DFT results

MACE-MPA-0 (machine-learned potential) gives AuCd-type MoPt an E$_f$ of -0.33 eV/atom.
HSE06@PBE predicts that CsSrCl$_3$ (110) (#63) (4.1 Å film) has an electron affinity of 1.97 eV.